Calculations on rhombohedral Y4PtZn2Al in R-3m with PBEsol yield a D(E) averaged from about 0.4 eV below to about 0.4 eV above EF of 0.587 states/eV per atom. With OFR2, we obtain for monoclinic Cr3MoB4 in Cm a D(E) averaged from about 0.4 eV below to about 0.4 eV above EF of 0.626 states/eV per atom.